When SiCl$_{3}$CH$_{3}$(ads) → CH$_{3}$(ads) + SiCl$_{3}$(ads) on C54-phase TiSi$_{2}$(111) with Si termination is calculated with harmonic transition-state theory on rev-vdW-DF2 (remark: this method missed its lab check on barriers), the log10(k$_{f}$/s⁻¹) at 200 °C is -9.9, the log10(k$_{f}$/s⁻¹) at 300 °C is -5.9, the log10(k$_{f}$/s⁻¹) at 400 °C is -3.0, the base-10 logarithm of the per-site reverse rate constant in s⁻¹ at 300 °C and unit coverages is -7.4 and the base-10 logarithm of the reactive sticking coefficient at 300 °C is -18.9.

When the gas-phase reaction CoCp(C2H4)2 → CoCp(C2H4) + C2H4 is calculated with PBE0-D3(BJ) (remark: this method missed its lab check), the bond-breaking enthalpy at 298 K is 51.6 kJ mol⁻¹ and the ΔS(298 K, 1 bar) for the reaction is 184 J/(mol K).

When a substitutional nitrogen impurity (N_O) in amorphous In-Ga-Zn-O of composition In:Ga:Zn = 5:1:3 is calculated with r2SCAN meta-GGA (remark: a learned potential made the glass; not checked against measurements, and a related check on crystals missed; a single hole may be bound too weakly), the standard deviation of the (+1/0) charge transition level over sites is 0.29 eV, the standard deviation of the (0/-1) charge transition level over sites is 0.42 eV, the site-to-site standard deviation of the charge transition level ε(+1/0) relative to the VBM is 0.24 eV and the site-to-site standard deviation of the charge transition level ε(0/-1) relative to the VBM is 0.42 eV.

We ran ωB97M-V/C-PCM//B3LYP-D4 on the aqueous cleavage of the Si-N bond of Si(NH2)3-NHCH3 (a cluster model of SiCN) by acid hydrolysis with H3O⁺ (3 further explicit waters, etchant at 1 mol/L, associative path) (remark: this method missed its lab check) and found that its G(product complex) − G(separated reactants) at 25 °C is -131.9 kJ mol⁻¹.

We ran r2SCAN meta-GGA on Co-site S at the Σ11 symmetric tilt grain boundary with (113) boundary plane and [1$\bar{1}$0] tilt axis in fluorite CoSi$_{2}$ (most open Co substitutional site, solute coverage 1/0.94 nm⁻²) (remark: not checked against measurements; the solute relaxes over 1 Å off that site) and found that its segregation energy relative to a substitutional site in bulk CoSi$_{2}$ (negative = favorable segregation) is -0.39 eV.

When the gas-phase dissociative electron attachment e⁻ + RhI(CO)2 → Rh(CO)2⁻ + I is calculated with CCSD(T)//ωB97X-D3(BJ) (remark: not checked against measurements), the thermochemical onset at 0 K is 0.46 eV.

When single Sn atom on free-standing ML 1H-MoS$_{2}$ with an in-plane S divacancy, both vacancies in the top face at adjacent sites (in its adsorbed configuration, reached from the upper face) is calculated with r2SCAN+rVV10, the QTAIM charge of Sn is 0.48 e, the m$_{Hirshfeld}$(Sn) is 0.27 μB, the total magnetic moment is 2 μB and the distance of closest approach between Sn and Mo atoms is 2.94 Å.

We ran B3LYP-D4/C-PCM with no outer waters on the aqueous species In(NH$_{3}$)$_{2}$(OH)(H$_{2}$O)$_{3}$²⁺ (distorted octahedral, S = 0) and found that its highest vibrational wavenumber in the harmonic approximation is 3813 cm-1.

We ran CCSD(T)//ωB97X-D3(BJ) on the Br⁺ + C + 2e⁻ channel in the electron ionization of gas-phase CBr (remark: not checked against measurements) and found that its thermochemical onset at 0 K is 14.99 eV.

When a Ga atom (neighbours O at 1.79, 1.82, 1.83 and 1.96 Å; nearest metal Zn at 3.17 Å; 2.59 Å from the defect) at interstitial H (charge +1; as a hydroxyl; nearest metals Zn at 2.5 Å, In at 2.6 Å, Ga at 2.6 Å, Zn at 2.6 Å and Zn at 2.8 Å) in low-density a-InGaZnO$_{4}$ (ρ = 4.75 g/cm³) is calculated with LAK on r2SCAN geometries (remark: such values missed their lab check; a learned potential made the glass; includes a lasting rearrangement of the glass), the ⁷¹Ga quadrupolar coupling constant C_Q is 23.1 MHz and the asymmetry parameter η of the electric field gradient tensor is 0.76.

We ran r2SCAN ΔSCF on r2SCAN+rVV10 geometries on a Cl atom (bonded to Si of the surface; one of 2 alike) of reacted Cl2 (split into 2 × Cl (on Si)) on Si(100)-(2×1) with two H atoms per dimer, one at each end (coverage 0.85 × 10¹⁴ cm⁻²) (remark: not checked against measurements; other products may be lower) and found that its chemical shift ΔE$_{b}$ of the chlorine 2p3/2 binding energy relative to chlorine bonded to chlorine in Cl$_{2}$ vapour is -4.01 eV, its ΔBE_initial(Cl 2p3/2) vs Cl bonded to Cl in gas-phase Cl$_{2}$ is -1.59 eV and its final-state term of the Cl 2p3/2 CLS (ref. Cl bound to Cl in gas-phase Cl$_{2}$) is -2.42 eV.

When a surface W atom (bonded to 10 W, and to Si and Cl of the adsorbate; 0.1 Å above the adsorbate-free surface's top heavy atom; one of 2 alike) beside reacted SiHCl3 (split into Cl2HSi (on W) and Cl (on W)) on clean W(110) (coverage 0.88 × 10¹⁴ cm⁻²) is calculated with RPBE ΔSCF on r2SCAN+rVV10 geometries (remark: its lab check passed, but had no case like this; other products may be lower), the E$_{B}$(W 4f7/2) (E$_{F}$ = 0, calibrated to one experimental line) is 31.21 eV and the W 4f7/2 relative binding energy (substrate line set to zero) is -0.18 eV.

When the reaction Si-Si + H2O → Si-OH + H-Si of one molecule with one Si-Si bond in a-SiO_x with x = 1.5 (simulation cell: Si$_{44}$O$_{66}$) (lowest located in a site search for this bond type) is calculated with PBE0-D3(BJ) on r2SCAN+rVV10 geometries (remark: barely checked against measurements; the glass is a bond-switching model; probably about 0.2 eV too low, to judge by coupled cluster on molecules), the TS energy (relative to the isolated molecule and bare glass) is 1.21 eV.

When parallel-stacked bilayer PtSe$_{2}$ in the AbC BcA configuration (stacking notation starts at the bottom, capitals mark anions) is calculated with HSE06 on r2SCAN+rVV10 geometries (remark: not checked against measurements), the calculated band-gap energy is 1.37 eV.

When Ce on Mg's site in MgO (Fm-3m) (in the growth that favours it most, with chemical potentials relative to the elements of -0.3 eV for Ce and -0.03 eV for Mg) is calculated with r2SCAN with HSE06 band edges (remark: an unsure finite-size correction; not checked against measurements), the energy of formation for net charge +2 with the electron chemical potential at the VBM is -4.67 eV and the midgap formation energy is 1.87 eV.

We ran ωB97M-V//ωB97X-D3(BJ) on gaseous CClI (name: chloroiodomethylene) (remark: not checked against measurements) and found that its EA (vertical) is 1.57 eV, its adiabatic EA is 1.92 eV and its anion VDE is 2.21 eV.